With r2SCAN+rVV10, we obtain for VTe4 (P4/nbm) a net magnetic moment of the monolayer of 1.31 μB per formula unit, a layer thickness d (between outermost atomic centres) of 3.31 angstrom, a single-layer strain on separation from the parent crystal of -0.2 %, an interlayer spacing in the crystal of 7.19 angstrom and a min. interlayer contact length of 4.20 angstrom. With r2SCAN+rVV10, we obtain for Cr1 Mn1 S4 (C2/m) a net magnetic moment of the monolayer of 5.15 μB per formula unit, a layer thickness d (between outermost atomic centres) of 2.74 angstrom, an interlayer spacing in the crystal of 5.33 angstrom and a min. interlayer contact length of 3.31 angstrom. With r2SCAN+rVV10, we obtain for IrOF2 (Pca21) a net magnetic moment of the monolayer of 0.86 μB per formula unit, a layer thickness d (between outermost atomic centres) of 5.69 angstrom, a single-layer strain on separation from the parent crystal of 0.0 %, an interlayer spacing in the crystal of 7.43 angstrom and a min. interlayer contact length of 2.68 angstrom. Calculations on Co1 I1 Se1 (Pmmn) with r2SCAN+rVV10 yield a net magnetic moment of the monolayer of 0.05 μB per formula unit, a layer thickness d (between outermost atomic centres) of 5.75 angstrom, a single-layer strain on separation from the parent crystal of -0.3 %, an interlayer spacing in the crystal of 8.46 angstrom and a min. interlayer contact length of 4.04 angstrom. Calculations on C<sub>7</sub>H<sub>9</sub>CuMo<sub>3</sub>N<sub>5</sub>O<sub>10</sub> (P2<sub>1</sub>/m) with r2SCAN+rVV10 yield a net magnetic moment of the monolayer of 0.00 μB per formula unit, a layer thickness d (between outermost atomic centres) of 15.49 angstrom, an interlayer spacing in the crystal of 11.35 angstrom and a min. interlayer contact length of 2.20 angstrom. With r2SCAN+rVV10, we obtain for C<sub>16</sub>H<sub>14</sub>CuO<sub>6</sub> (P2<sub>1</sub>/c) a net magnetic moment of the monolayer of 1 μB per formula unit, a layer thickness d (between outermost atomic centres) of 14.71 angstrom, a single-layer strain on separation from the parent crystal of 0.0 %, an interlayer spacing in the crystal of 14.95 angstrom and a min. interlayer contact length of 2.26 angstrom. Calculations on Br1 Cr1 Te1 (P3m1) with r2SCAN+rVV10 yield a net magnetic moment of the monolayer of 3 μB per formula unit, a layer thickness d (between outermost atomic centres) of 3.08 angstrom, a single-layer strain on separation from the parent crystal of -0.2 %, an interlayer spacing in the crystal of 6.48 angstrom and a min. interlayer contact length of 4.04 angstrom. With r2SCAN+rVV10, we obtain for Mn3CrTe8 (R-3m) a net magnetic moment of the monolayer of 11.59 μB per formula unit, a layer thickness d (between outermost atomic centres) of 3.16 angstrom, a single-layer strain on separation from the parent crystal of -1.4 %, an interlayer spacing in the crystal of 6.35 angstrom and a min. interlayer contact length of 3.95 angstrom. With r2SCAN+rVV10, we obtain for C<sub>13</sub>H<sub>10</sub>CuN<sub>2</sub>O<sub>4</sub> (P2<sub>1</sub>) a net magnetic moment of the monolayer of 1 μB per formula unit, a layer thickness d (between outermost atomic centres) of 13.83 angstrom, an interlayer spacing in the crystal of 14.20 angstrom and a min. interlayer contact length of 2.27 angstrom. With r2SCAN+U+rVV10, we obtain for Br4 I1 Ni1 (C2/c) a net magnetic moment of the monolayer of 1 μB per formula unit, a layer thickness d (between outermost atomic centres) of 5.81 angstrom, an interlayer spacing in the crystal of 7.80 angstrom and a min. interlayer contact length of 3.63 angstrom. With r2SCAN+rVV10, we obtain for Mn2 Ni1 Te6 (P-31m) a net magnetic moment of the monolayer of 6.47 μB per formula unit, a layer thickness d (between outermost atomic centres) of 3.06 angstrom, a single-layer strain on separation from the parent crystal of -4.0 %, an interlayer spacing in the crystal of 5.75 angstrom and a min. interlayer contact length of 3.62 angstrom. With r2SCAN+rVV10, we obtain for Pd1 Se4 V1 (Cm) a net magnetic moment of the monolayer of 1 μB per formula unit, a layer thickness d (between outermost atomic centres) of 3.31 angstrom, an interlayer spacing in the crystal of 6.04 angstrom and a min. interlayer contact length of 3.52 angstrom. Calculations on Se1 Ta2 Te2 (C2/m) with r2SCAN+rVV10 yield a net magnetic moment of the monolayer of 0.04 μB per formula unit, a layer thickness d (between outermost atomic centres) of 4.37 angstrom, an interlayer spacing in the crystal of 6.99 angstrom and a min. interlayer contact length of 3.76 angstrom. With r2SCAN+rVV10, we obtain for Pt1 Se4 V1 (Cm) a net magnetic moment of the monolayer of 1 μB per formula unit, a layer thickness d (between outermost atomic centres) of 3.31 angstrom, an interlayer spacing in the crystal of 6.10 angstrom and a min. interlayer contact length of 3.55 angstrom. Calculations on Ir1 Pd1 Se4 (P2/m) with r2SCAN+rVV10 yield a net magnetic moment of the monolayer of 0.99 μB per formula unit, a layer thickness d (between outermost atomic centres) of 2.72 angstrom, an interlayer spacing in the crystal of 4.97 angstrom and a min. interlayer contact length of 2.92 angstrom.